- G-phase Hf6Pd16Si7(110) surface: r²SCAN surface energy γ 1.77 J/m²
- LiBaSnTaO6 (R3), (11-23) surface: r²SCAN (remark: may be polar) surface energy γ 1.23 J/m²
- Ti6Al2O(311) surface (Fm-3m, #225): r²SCAN surface energy γ 2.34 J/m²
- Ca5YGe3(051) surface (Imm2, #44): GGA-PBEsol surface energy γ 0.69 J/m²
- Hg7Si12O24 (P6/mmm), (10-12) surface: r²SCAN (remark: perhaps lowered by a distortion) surface energy γ 0.80 J/m²
- Ba2Mg2Sb2Te (R-3m), (01-15) surface: r2SCAN+rVV10 surface energy γ 0.45 J/m²
- MgZn2Be3S6(100) surface (Pc, #7): r²SCAN surface energy γ 0.51 J/m²
- Co8Ni(211) surface (I4/mmm, #139): r²SCAN surface energy γ 2.64 J/m²
- MgIr2Al(103) surface (P4/mmm, #123): r²SCAN surface energy γ 2.40 J/m²
- Tl2Zr4Te5(0001) surface (P6_3/mmc, #194): r2SCAN+rVV10 surface energy γ 0.27 J/m²
- GeSi2C3(110) surface (Cmc2_1, #36): r2SCAN+rVV10 surface energy γ 2.86 J/m²
- V3WRe5Al(110) surface (P4mm, #99): r²SCAN surface energy γ 3.24 J/m²